Calculated properties

Formula, Space group, Method, Result
LiCr2F6, C2/c, r2SCAN+U, density 3.74 g/cm³; energy above competing phases -1 meV/atom
Ca3ScPd12Ge2, P21/m, r²SCAN, volume 17.6 Å³/atom
CoAlCr2O6, R3, r2SCAN+U, volume 9.2 Å³/atom
KNa2Au3Se3, P21/m, r²SCAN, formation energy -0.76 eV/atom